Calculations on titanium orthosilicate(1 0 0) (Cmmm) (d_slab = 9.4 Å) with PBE yield an average nearest-neighbor distance of 1.790 angstrom, a slab thickness between the outermost nuclei of 8.766 angstrom and a shortest interatomic distance d_min of 1.698 angstrom.
With PBEsol, we obtain for AuCuSb2(10-10) (P-3m1) (d_slab = 14.8 Å) an average nearest-neighbor distance of 2.643 angstrom, a slab thickness between the outermost nuclei of 13.35 angstrom and a shortest interatomic distance d_min of 2.596 angstrom.
With PBE, we obtain for elpasolite Rb2KCrF6(1 1 0) (d_slab = 9.5 Å) an average nearest-neighbor distance of 2.189 angstrom, a slab thickness between the outermost nuclei of 8.748 angstrom and a shortest interatomic distance d_min of 1.897 angstrom.
Calculations on the (010) surface of NiSi (Pmmn) (9.8 Å film) with PBEsol yield an average nearest-neighbor distance of 2.310 angstrom, a slab thickness between the outermost nuclei of 8.148 angstrom and a shortest interatomic distance d_min of 2.263 angstrom.
Calculations on the (111) surface of ThTl3 (Pm-3m) (8.2 Å film) with r²SCAN yield an average nearest-neighbor distance of 3.278 angstrom, a slab thickness between the outermost nuclei of 5.848 angstrom and a shortest interatomic distance d_min of 3.246 angstrom.
With PBEsol, we obtain for Co2NiSi6(1 0 0) (I4/mmm) (d_slab = 7.5 Å) an average nearest-neighbor distance of 2.292 angstrom, a slab thickness between the outermost nuclei of 5.943 angstrom and a shortest interatomic distance d_min of 2.246 angstrom.
Calculations on the (110) surface of cubic BAs (F-43m) (20.4 Å film) with PBE yield an average nearest-neighbor distance of 2.069 angstrom, a slab thickness between the outermost nuclei of 19.07 angstrom and a shortest interatomic distance d_min of 2.012 angstrom.
Calculations on an ultrathin sheet of CdTeMoO6 (P-421m) (1-layer-thick film) with r²SCAN+D3(BJ) yield an average nearest-neighbor distance of 1.860 angstrom, a thickness between the outermost atoms of 7.776 angstrom and a lattice parameter a of 5.260 angstrom.